DFT results

| Formula | Space group | Case | Theory | Remark | Result | experiment |
|---|---|---|---|---|---|---|
| C<sub>6</sub>H<sub>8</sub>N<sub>2</sub>O<sub>2</sub>Se | #14 | - | HSE06+D3(BJ) | doubtful: it includes the strain energy of another functional's geometry | E<sub>form</sub> -0.1 eV atom⁻¹ | - |
| Ni<sub>2</sub>RhAl<sub>5</sub> | #3 | - | SevenNet-l3i5 (machine-learned potential) | - | cell volume per atom 14 Å³ per atom | - |
| CsScS<sub>2</sub> | #166 | - | RPA@r²SCAN | - | E<sub>form</sub> -2.1 eV atom⁻¹ | - |
| Ga4AlPN6 | R3 | on the lattice of Ga4AlBN6 | HLE17 | doubtful | directionally averaged hole effective mass (harmonic mean) 1.757 m_0 | - |
| Ca<sub>2</sub>ScTaO<sub>6</sub> | #225 | - | MS-PBEl | - | E<sub>form</sub> -3.1 eV atom⁻¹ | - |
| Sr<sub>3</sub>Ca<sub>3</sub>Sn<sub>10</sub> | #5 | - | hybrid DFT (HSE06) | - | computed band gap E<sub>g</sub> 0.0 eV | - |
| LaAu<sub>3</sub>As<sub>2</sub> | #12 | - | DFT-PBEsol | - | lattice parameter a 16.10 Å; unit cell dimension b 4.410 Å; cell length c 7.782 Å; ρ 11.70 g/cc; nearest-neighbor distance averaged over all atoms 2.620 Å; conventional unit-cell parameter β 115.3 degrees | - |
| CrV2MoN4 | P3m1 | P3m1 order with 4% unlike pairs | SevenNet-l3i5 (machine-learned potential) | - | θ<sub>D</sub>^el 684.5 K | - |
| LiZrRhPb | F-43m | - | TASK | - | average electron effective mass 2.20 m_0 | - |
| Te | #76 | - | TASK | - | average electron effective mass 0.54 m_0 | Te (P3121): electron mass = 0.08 m_e (density-of-states) |
| Na<sub>2</sub>SnI<sub>4</sub> | #65 | - | DFT (LDA) | without LO-TO splitting | highest-frequency Γ mode without LO–TO splitting 179 1/cm | - |
| TiNiCu<sub>4</sub>Al<sub>2</sub> | #47 | -1% biaxial strain in the (010) plane | EAM (force field) | - | cell volume per atom 14 Å³ per atom | - |